* Nb₃Si₂(110) (P4/mbm) deposited on KMgF₃(110) (Pm3̄m): r²SCAN+rVV10 with HSE06 band edges (remark: this method failed a lab check: a barrier's change between two metals on one substrate) φBn 2.59 eV, φBp 7.21 eV
* In(110) (I4/mmm) deposited on Ag₂O(100) (Pn3̄m): r²SCAN+rVV10 with HSE06 band edges (remark: this method failed a lab check: a barrier's change between two metals on one substrate) φBn 0.00610 eV, φBp 1.02 eV
* P-6m2 WN(10-12) on R-3m RbErS2(0001): r²SCAN+rVV10 with HSE06 band edges (remark: this method failed a lab check: a barrier's change between two metals on one substrate; 4f levels left out) φBn 2.88 eV, φBp 0.286 eV
* interface between Er₃Si₅ and Si(111), with Au segregation: r²SCAN with HSE06 band edges (remark: this method failed a lab check: a barrier's change on adding atoms; 4f levels left out) φBn 0.193 eV, φBp 0.926 eV
* CoSi₂(111) (Fm3̄m) deposited on Zn₂SnO₄(001) (Imma) [spinel (100)]: r²SCAN+rVV10 with HSE06 band edges (remark: this method failed a lab check: a barrier's change between two metals on one substrate) φBn 0.0320 eV, φBp 2.78 eV
* Bi(011̄5) (R3̄m) deposited on BaS(100) (Fm3̄m): r²SCAN+rVV10 with HSE06 band edges (remark: this method failed a lab check: a barrier's change between two metals on one substrate) φBn 1.45 eV, φBp 1.62 eV
* TiRu(111) (Pm3̄m) deposited on CdS(0001)B (P6₃mc), coincidence cell 4: r²SCAN+rVV10 with HSE06 band edges (remark: this method failed a lab check: a barrier's change between two metals on one substrate) φBn 0.509 eV, φBp 1.68 eV
* Fm-3m Cu(110) on Pm-3m Na3OCl(110): r²SCAN+rVV10 with HSE06 band edges (remark: this method failed a lab check: a barrier's change between two metals on one substrate) φBn 1.20 eV, φBp 2.47 eV
* Al(100) (Fm3̄m) deposited on Y₃GaO₆(110) (Cmc2₁): r²SCAN+rVV10 with HSE06 band edges (remark: this method failed a lab check: a barrier's change between two metals on one substrate) φBn 1.22 eV, φBp 4.22 eV
* PtGe(001) (Pnma) deposited on Cu₂ZnSiTe₄(001) (I4̄2m): r²SCAN+rVV10 with HSE06 band edges (remark: this method failed a lab check: a barrier's change between two metals on one substrate) φBn 0.266 eV, φBp 0.612 eV
* Pm-3m CoGa(110) on Fm-3m MgO(100), fit 2: r²SCAN+rVV10 with HSE06 band edges (remark: this method failed a lab check: a barrier's change between two metals on one substrate) φBn 3.95 eV, φBp 2.75 eV
* Ag(100) (Fm3̄m) deposited on KLaS₂(101̄4) (R3̄m): r²SCAN+rVV10 with HSE06 band edges (remark: this method failed a lab check: a barrier's change between two metals on one substrate) φBn 0.973 eV, φBp 2.47 eV
* Ho(101̄1) (P6₃/mmc) deposited on BAs(110) (F4̄3m): r²SCAN+rVV10 with HSE06 band edges (remark: this method failed a lab check: a barrier's change between two metals on one substrate; 4f levels left out) φBn 1.31 eV, φBp 0.439 eV
* NbN(100)/1L WSe₂: r²SCAN+rVV10 with HSE06 band edges (remark: this method failed a lab check: a barrier's change between two contacts, against spectra) φBn 0.327 eV, φBp 1.42 eV
* Ni₃Si(100) (Pm3̄m) deposited on KZnF₃(100) (Pm3̄m), coincidence cell 2: r²SCAN+rVV10 with HSE06 band edges (remark: this method failed a lab check: a barrier's change between two metals on one substrate) φBn 2.31 eV, φBp 4.06 eV
* P63/m Nb3Te4(10-10) on Cm InGa3N4(010) [wurtzite (11-20)]: r²SCAN+rVV10 with HSE06 band edges (remark: this method failed a lab check: a barrier's change between two metals on one substrate) φBn 0.452 eV, φBp 1.74 eV